When the surface step MoO(OH)Cl2* → MoOCl2* + OH* on molybdenum/silicon-terminated tetragonal MoSi2(110) is calculated with rev-vdW-DF2, the molybdenum-oxygen distance in the activated complex (bond being broken) is 2.60 Å, the rigid-slab imaginary frequency at the first-order saddle point, given as a positive number is 138 cm⁻¹, the q_Bader(ads) at the TS is -2.40 e and the E_ZPE(TS) − E_ZPE(IS) is 0.00 eV.